DFT results

According to r²SCAN, tetragonal Sc2MgAg2Au2In [P-4m2] has a free-carrier plasma energy without interband screening of 4.81 eV, a minimum unscreened plasma energy over polarizations of 4.72 eV, a lowest plasmon energy of 11.49 eV, a Q_LSP (−ε′/ε″) at 633 nm of 0.57, a solar-weighted absorptance of an optically thick sample of 39 % and a T_lum (film thickness 10 nm) of 40 %. According to r²SCAN, tetragonal MgIr4Ge6 [I-42m] has a free-carrier plasma energy without interband screening of 3.11 eV, a minimum unscreened plasma energy over polarizations of 1.61 eV, a lowest plasmon energy of 19.93 eV, a solar-weighted absorptance of an optically thick sample of 56 %, a T_lum (film thickness 10 nm) of 34 % and a hyperbolic window width of 0.00 eV. At the r²SCAN level, Ca4Ag3Si [R-3m] shows a free-carrier plasma energy without interband screening of 4.07 eV, a minimum unscreened plasma energy over polarizations of 3.98 eV, a lowest plasmon energy of 11.06 eV, a Q_LSP (−ε′/ε″) at 633 nm of 1.1, a solar-weighted absorptance of an optically thick sample of 37 % and a T_lum (film thickness 10 nm) of 50 %. At the r²SCAN level, La5Sn3Br [P63/mcm] shows a free-carrier plasma energy without interband screening of 1.44 eV, a minimum unscreened plasma energy over polarizations of 1.12 eV, a lowest plasmon energy of 9.83 eV, a solar-weighted absorptance of an optically thick sample of 54 %, a T_lum (film thickness 10 nm) of 29 % and a hyperbolic window width of 0.00 eV. At the r²SCAN level, tetragonal ZrGa3 [I4/mmm] shows a free-carrier plasma energy without interband screening of 5.25 eV, a minimum unscreened plasma energy over polarizations of 4.93 eV, a lowest plasmon energy of 15.29 eV, a solar-weighted absorptance of an optically thick sample of 44 %, a T_lum (film thickness 10 nm) of 14 % and a hyperbolic window width of 0.00 eV. At the r²SCAN level, monoclinic AgSe [C2/c] shows a free-carrier plasma energy without interband screening of 4.74 eV, a minimum unscreened plasma energy over polarizations of 2.50 eV, a lowest plasmon energy of 3.38 eV, a width of the transparency window above the plasmon of 0.00 eV, a Q_LSP (−ε′/ε″) at 633 nm of 0.33 and a solar-weighted absorptance of an optically thick sample of 45 %. According to r²SCAN, tetragonal NbRh2Pd [P4/mmm] has a free-carrier plasma energy without interband screening of 4.78 eV, a minimum unscreened plasma energy over polarizations of 4.64 eV, a lowest plasmon energy of 9.49 eV, a solar-weighted absorptance of an optically thick sample of 36 %, a T_lum (film thickness 10 nm) of 8 % and a hyperbolic window width of 0.00 eV. According to r²SCAN, rhombohedral Mg4PdZn2 [R-3m] has a free-carrier plasma energy without interband screening of 6.08 eV, a minimum unscreened plasma energy over polarizations of 5.48 eV, a lowest plasmon energy of 11.74 eV, a Q_LSP (−ε′/ε″) at 633 nm of 0.53, a solar-weighted absorptance of an optically thick sample of 27 % and a T_lum (film thickness 10 nm) of 23 %. At the r²SCAN level, NbCoAl2 [P4/mmm] shows a free-carrier plasma energy without interband screening of 4.31 eV, a minimum unscreened plasma energy over polarizations of 2.69 eV, a lowest plasmon energy of 19.03 eV, a solar-weighted absorptance of an optically thick sample of 43 %, a T_lum (film thickness 10 nm) of 25 % and a hyperbolic window width of 0.00 eV. At the r²SCAN level, orthorhombic ZrRhGe2 [Pbam] shows a free-carrier plasma energy without interband screening of 2.05 eV, a minimum unscreened plasma energy over polarizations of 1.66 eV, a lowest plasmon energy of 18.64 eV, a solar-weighted absorptance of an optically thick sample of 47 %, a T_lum (film thickness 10 nm) of 24 % and a hyperbolic window width of 0.00 eV. At the r²SCAN level, anti-CdI2-type Ta2C shows a free-carrier plasma energy without interband screening of 3.85 eV, a minimum unscreened plasma energy over polarizations of 3.72 eV, a lowest plasmon energy of 22.66 eV, a solar-weighted absorptance of an optically thick sample of 46 %, a T_lum (film thickness 10 nm) of 24 % and a hyperbolic window width of 0.00 eV. According to r²SCAN, Hf2Fe2Al [Cmmm] has a free-carrier plasma energy without interband screening of 4.15 eV, a minimum unscreened plasma energy over polarizations of 2.75 eV, a lowest plasmon energy of 16.29 eV, a solar-weighted absorptance of an optically thick sample of 42 %, a T_lum (film thickness 10 nm) of 17 % and a hyperbolic window width of 0.00 eV. At the r²SCAN level, hexagonal WRu3 [P-6m2] shows a free-carrier plasma energy without interband screening of 6.99 eV, a minimum unscreened plasma energy over polarizations of 6.46 eV, a lowest plasmon energy of 10.90 eV, a Q_LSP (−ε′/ε″) at 633 nm of 0.16, a solar-weighted absorptance of an optically thick sample of 30 % and a T_lum (film thickness 10 nm) of 8 %. At the r²SCAN level, Mg6RuTe2 [P-62m] shows a free-carrier plasma energy without interband screening of 1.72 eV, a lowest plasmon energy of 13.72 eV, a solar-weighted absorptance of an optically thick sample of 58 %, a T_lum (film thickness 10 nm) of 25 %, a hyperbolic window width of 0.00 eV and an interband ε_2 averaged over 800–2500 nm of 5.6. At the r²SCAN level, tetragonal MgRuSb [P4/nmm] shows a free-carrier plasma energy without interband screening of 3.68 eV, a minimum unscreened plasma energy over polarizations of 2.47 eV, a lowest plasmon energy of 0.86 eV, a width of the transparency window above the plasmon of 0.00 eV, a solar-weighted absorptance of an optically thick sample of 57 % and a T_lum (film thickness 10 nm) of 36 %. According to r²SCAN, tetragonal Sc5IrAg4 [P4/mmm] has a free-carrier plasma energy without interband screening of 4.92 eV, a minimum unscreened plasma energy over polarizations of 4.32 eV, a lowest plasmon energy of 11.45 eV, a Q_LSP (−ε′/ε″) at 633 nm of 0.39, a solar-weighted absorptance of an optically thick sample of 41 % and a T_lum (film thickness 10 nm) of 52 %. At the r²SCAN level, La12Ir6Sn [Im-3] shows a free-carrier plasma energy without interband screening of 1.55 eV, a lowest plasmon energy of 11.30 eV, a Q_LSP (−ε′/ε″) at 633 nm of 0.14, a solar-weighted absorptance of an optically thick sample of 43 %, a T_lum (film thickness 10 nm) of 27 % and an interband ε_2 averaged over 800–2500 nm of 42. According to r²SCAN, triclinic Zr6PdN [P-1] has a free-carrier plasma energy without interband screening of 2.64 eV, a minimum unscreened plasma energy over polarizations of 2.23 eV, a lowest plasmon energy of 15.26 eV, a solar-weighted absorptance of an optically thick sample of 42 %, a T_lum (film thickness 10 nm) of 22 % and a hyperbolic window width of 0.00 eV. According to r²SCAN, monoclinic Ag5SbO4 [C2/m] has a free-carrier plasma energy without interband screening of 2.93 eV, a minimum unscreened plasma energy over polarizations of 1.70 eV, a lowest plasmon energy of 11.50 eV, a threshold photon energy ħω_ib for interband absorption of 0.97 eV, a solar-weighted absorptance of an optically thick sample of 67 % and a T_lum (film thickness 10 nm) of 61 %. At the r²SCAN level, tetragonal Ti2Rh2Sn [P4/mbm] shows a free-carrier plasma energy without interband screening of 2.66 eV, a minimum unscreened plasma energy over polarizations of 2.39 eV, a lowest plasmon energy of 13.47 eV, a solar-weighted absorptance of an optically thick sample of 40 %, a T_lum (film thickness 10 nm) of 15 % and a hyperbolic window width of 0.00 eV. According to r²SCAN, tetragonal YGa2Sb [P4/mmm] has a free-carrier plasma energy without interband screening of 5.62 eV, a minimum unscreened plasma energy over polarizations of 5.49 eV, a lowest plasmon energy of 14.40 eV, a Q_LSP (−ε′/ε″) at 633 nm of 0.52, a solar-weighted absorptance of an optically thick sample of 27 % and a T_lum (film thickness 10 nm) of 15 %. According to r²SCAN, orthorhombic Ti6RhC4 [Cmcm] has a free-carrier plasma energy without interband screening of 2.19 eV, a minimum unscreened plasma energy over polarizations of 1.88 eV, a lowest plasmon energy of 11.67 eV, a solar-weighted absorptance of an optically thick sample of 45 %, a T_lum (film thickness 10 nm) of 24 % and a hyperbolic window width of 0.00 eV. According to r²SCAN, tetragonal YPdIn5 [P4/mmm] has a free-carrier plasma energy without interband screening of 5.71 eV, a minimum unscreened plasma energy over polarizations of 4.28 eV, a lowest plasmon energy of 12.00 eV, a Q_LSP (−ε′/ε″) at 633 nm of 0.35, a solar-weighted absorptance of an optically thick sample of 33 % and a T_lum (film thickness 10 nm) of 18 %. According to r²SCAN+rVV10, Ce3MnBi5 [P63/mcm] has a free-carrier plasma energy without interband screening of 3.01 eV, a minimum unscreened plasma energy over polarizations of 2.12 eV, a lowest plasmon energy of 14.49 eV, a solar-weighted absorptance of an optically thick sample of 46 %, a T_lum (film thickness 10 nm) of 24 % and a hyperbolic window width of 0.00 eV.